Computed values

At the HSE06 hybrid DFT level, Na2InBiI6 [R3] shows a calculated largest spacing between adjacent energy levels near the Fermi level of 2.315 eV and a calculated electronic gap between occupied and empty levels of 2.315 eV.

According to HSEsol, a neutral S self-interstitial in Mo2S3Te [P2/m] (supercell of 24 atoms) (remark: doubtful: the cell, or its vacuum, may be too small for this result) has a calculated largest spacing between adjacent energy levels near the Fermi level of 0.367 eV and a calculated electronic gap between occupied and empty levels of 0.367 eV.

According to revPBE0, S substituting for Te in Cu2CdSnTe4 [I-42m] (6.25% S) (remark: doubtful) has a calculated largest spacing between adjacent energy levels near the Fermi level of 1.283 eV.

According to CAM-B3LYP, K3NO3 [I4cm] (remark: doubtful) has a calculated largest spacing between adjacent energy levels near the Fermi level of 4.517 eV.

At the TASK level, K2NiF4-type barium orthostannate shows a calculated largest spacing between adjacent energy levels near the Fermi level of 4.293 eV and a calculated electronic gap between occupied and empty levels of 4.293 eV.

At the HSE06 hybrid DFT level, a neutral O vacancy in K2NiPbN6O12 [Fm-3] (44-atom cell) shows a calculated largest spacing between adjacent energy levels near the Fermi level of 2.201 eV, a calculated electronic gap between occupied and empty levels of 2.201 eV, a cell spin magnetic moment of 4 Bohr magnetons and a maximum site-projected spin moment of 1.635 Bohr magnetons.

At the HSE06+D3(BJ) level, In4Ga4Se7Te [P1] shows a calculated largest spacing between adjacent energy levels near the Fermi level of 1.207 eV and a calculated electronic gap between occupied and empty levels of 1.207 eV.

At the r2SCAN+rVV10 level, a substitutional Zn impurity at the Li site (site 2 of 2) in wurtz-kesterite Li2CoSnS4 (1 in every 8 substituted) shows a calculated largest spacing between adjacent energy levels near the Fermi level of 0.784 eV and a calculated electronic gap between occupied and empty levels of 0.033 eV. When undoped Li2CoSnS4 (monoclinic, Pc) is measured, the band gap is 2.42 eV.

At the HSE06 hybrid DFT level, a substitutional I impurity at the Te site in Pb4S3Te [Amm2] (1 in every 4 substituted) shows a calculated largest spacing between adjacent energy levels near the Fermi level of 0.511 eV and a calculated electronic gap between occupied and empty levels of 0.000 eV.

According to HSE06 hybrid DFT, a substitutional P impurity at the O site (next to 1 Nb) in wolframite indium niobate (1 in every 16 substituted) has a calculated largest spacing between adjacent energy levels near the Fermi level of 2.048 eV, a calculated electronic gap between occupied and empty levels of 2.048 eV, a cell spin magnetic moment of 1 Bohr magnetons and a maximum site-projected spin moment of 0.496 Bohr magnetons.

At the HSE06 hybrid DFT level, Zn substituting for In in a sheet of InGaTe2 (1 in 9) shows a calculated largest spacing between adjacent energy levels near the Fermi level of 1.381 eV and a maximum site-projected spin moment of 0.095 Bohr magnetons.

According to LC-ωPBE, a substitutional Mn impurity at the Re site (7-fold site) in ReI3 (rhenium triiodide) [P21/m] (1 in every 6 substituted) (remark: doubtful: the cells may be in different spin or electronic states, so their differences needn't come from the stated change) has a calculated largest spacing between adjacent energy levels near the Fermi level of 3.775 eV, a calculated electronic gap between occupied and empty levels of 3.775 eV and a maximum site-projected spin moment of 3.955 Bohr magnetons.

At the DFT (PBEsol) level, Y substituting for Ba (10-fold site) in Ba3SiO5 [I4/mcm] (1 in 12) shows a calculated largest spacing between adjacent energy levels near the Fermi level of 3.577 eV and a calculated electronic gap between occupied and empty levels of 0.000 eV.

According to DFT-LDA, a neutral Al-on-Y antisite in YInAlN3 [P21] (supercell of 36 atoms) has a calculated largest spacing between adjacent energy levels near the Fermi level of 1.805 eV and a calculated electronic gap between occupied and empty levels of 1.805 eV.

According to HSE06 hybrid DFT, a neutral O interstitial in Na2ZrF6 (sodium hexafluorozirconate) [P-31m] (supercell of 27 atoms) has a calculated largest spacing between adjacent energy levels near the Fermi level of 6.374 eV and a calculated electronic gap between occupied and empty levels of 6.374 eV.

According to HSE06 hybrid DFT, a substitutional Ta impurity at the Sr site in rock-salt strontium oxide (1 in every 16 substituted) (remark: doubtful: the moment doesn't fit the electron count, so bands are partly filled on this k-mesh) has a calculated largest spacing between adjacent energy levels near the Fermi level of 4.189 eV, a calculated electronic gap between occupied and empty levels of 0.000 eV, a cell spin magnetic moment of 2 Bohr magnetons and a maximum site-projected spin moment of 0.907 Bohr magnetons. As measured, undoped SrO (Fm-3m) has a band gap of 6.0 eV.

According to DD-PBE0, KPbF2Br [C2/c] has a calculated largest spacing between adjacent energy levels near the Fermi level of 6.404 eV and a calculated electronic gap between occupied and empty levels of 6.404 eV.

At the r2SCAN+rVV10 level, a substitutional Ag impurity at the Se site (site 2 of 2) in beta-selenium dioxide (1 in every 8 substituted) shows a calculated largest spacing between adjacent energy levels near the Fermi level of 2.379 eV and a calculated electronic gap between occupied and empty levels of 0.123 eV.

At the HSE06 hybrid DFT level, a neutral Al-on-As antisite (next to 2 Al and 2 Ga) in Ga4AlP3As2 [Cm] (supercell of 30 atoms) (remark: doubtful: the moment doesn't fit the electron count, so bands are partly filled on this k-mesh) shows a calculated largest spacing between adjacent energy levels near the Fermi level of 0.559 eV, a calculated electronic gap between occupied and empty levels of 0.000 eV, a cell spin magnetic moment of 1 Bohr magnetons and a maximum site-projected spin moment of 0.134 Bohr magnetons.

According to HISS, a substitutional Sn impurity at the vanadium site in Ca3V2O8 (calcium orthovanadate) [C2/m] (1 in every 8 substituted) (remark: doubtful) has a calculated largest spacing between adjacent energy levels near the Fermi level of 3.491 eV. Experiment gives undoped Ca3V2O8 (R3c) an optical gap of 3.5 eV (fundamental absorption boundary, optical absorption).

At the HISS level, In5GaP6 [Cm] shows a calculated largest spacing between adjacent energy levels near the Fermi level of 1.811 eV and a calculated electronic gap between occupied and empty levels of 1.811 eV.

At the SG4 level, CaMg5Se6 [C2/m] shows a calculated largest spacing between adjacent energy levels near the Fermi level of 2.081 eV and a calculated electronic gap between occupied and empty levels of 2.081 eV.

At the HSE06 hybrid DFT level, a substitutional Cr impurity at the Si site in tetragonal silicon disulfide [I-42d] (1 in every 8 substituted) (remark: doubtful) shows a calculated largest spacing between adjacent energy levels near the Fermi level of 1.612 eV.

According to TASK, a substitutional Ag impurity at the Cu site in La3CuSnS7 [P63] (1 in every 4 substituted) has a calculated largest spacing between adjacent energy levels near the Fermi level of 2.458 eV and a calculated electronic gap between occupied and empty levels of 2.458 eV.